First-principles data

crystal; space group; case; method; remark; energy of substitution [eV]
La3Au2Ag3; P31m, trigonal; Li_Au, 1 in 6; r2SCAN+SOC; doubtful: it includes the strain energy of another functional's geometry; 2.0